DFT results

According to r2SCAN+U, Na2Fe(SO4)F3 (space group #11) has an occupation n_3d per Fe atom of 5.5, an occupied Fe 3d band center relative to the valence band maximum of -5.93 eV, an occupation n_3p per S atom of 1.2, an occupied S 3p band center relative to the valence band maximum of -5.90 eV, an occupation n_2p per O atom of 4.9 and an occupied O 2p band center relative to the valence band maximum of -2.67 eV.
At the DFT (r2SCAN) level, leucophanite (NaCaBeSi2O6F) shows an occupation n_3p per Si atom of 0.9, an occupied Si 3p band center relative to the valence band maximum of -4.04 eV, an occupation n_2p per O atom of 5.2, an occupied O 2p band center relative to the valence band maximum of -2.26 eV, an occupation n_2p per F atom of 5.7 and an occupied F 2p band center relative to the valence band maximum of -2.98 eV.
According to r2SCAN+rVV10, C30H20Cd3N14S12 (space group P-1) has an occupation n_4d per Cd atom of 10, an occupied Cd 4d band center relative to the valence band maximum of -7.44 eV, an occupation n_2p per C atom of 2.4, an occupied C 2p band center relative to the valence band maximum of -5.10 eV, an occupation n_2p per N atom of 3.5 and an occupied N 2p band center relative to the valence band maximum of -4.03 eV.
At the DFT (r2SCAN) level, Ce3RuSn6 (space group #63) shows an occupation n_5s per Sn atom of 1.4, a barycentre of the filled part of the Sn 5s band referenced to the Fermi energy of -7.31 eV, an occupation n_5p per Sn atom of 2.6 and a barycentre of the filled part of the Sn 5p band referenced to the Fermi energy of -2.45 eV.